DFT results

rev-vdW-DF2 gives the band of the bend of OH bonded to two Al (the 3rd highest in wavenumber of 4 such; 4 modes per cell) at the reacting site after the step O-H* + O-MoF5* → (O)2MoF4* + HF (earlier: MoF6 binds at O-H and loses F as HF) on hydroxylated alpha-Al$_{2}$O$_{3}$ (0001) carrying 15.3 × 10¹⁴ bridging OH/cm² (cell area 1.4 nm²) (remark: not checked against measurements; the product may have lower forms) an infrared intensity (per cell, field normal to the surface) of 110 km/mol.